AlInNi₂Zr in No. 65 was studied in MACE-MPA-0 (machine-learned potential), where its formation energy equals -0.36 eV per atom. ordered SnS₁.₄Se₀.₆ in No. 156 was studied in PET-OMat-S+D3(BJ) (machine-learned potential), where its formation energy equals -0.49 eV per atom. niobium diarsenide (NbAs₂) in No. 12 was studied in AM05 (remark: doubtful: it includes the strain energy of another functional's geometry), where its formation energy equals -0.58 eV per atom. Within DFT-PBE, a two-dimensional crystal of Br₄Co₃CrS₄ is found to have a formation energy of -0.53 eV per atom. Al2TaNbO8 in P2 was studied in DFT-PBE (remark: doubtful: it includes the strain energy of another functional's geometry), where its formation energy equals -2.86 eV per atom. AlAs₃In₅P₂Sb in No. 1 was studied in PET-MAD-S 1.6 (machine-learned potential), where its formation energy equals -0.37 eV per atom. Within DFT-PBE, AsPTa in No. 12 (remark: doubtful: it includes the strain energy of another functional's geometry) is found to have a formation energy of -0.58 eV per atom. H₄Mg₂MoO₁₀W in No. 1 was studied in DFT-r2SCAN (remark: doubtful: it includes the strain energy of another functional's geometry), where its formation energy equals -2.08 eV per atom.